First-principles data

| Crystal | Space group | System | Functional | Remark | Interstitial S–vacancy binding energy without zero-point correction (positive = attractive) [eV] | Energy released when the vacancy captures an interstitial S atom (positive if exothermic, with r²SCAN zero-point correction) [eV] |
|---|---|---|---|---|---|---|
| tetragonal Ru2Al3 | I4/mmm, #139 | S at a vacancy trap on the Ru sublattice, S coordinated by 4 Ru and 5 Al, one Al displaced from its lattice site onto the Ru sublattice | RPBE on rescaled r²SCAN geometries | not checked against measurements | 2.93 | 2.95 |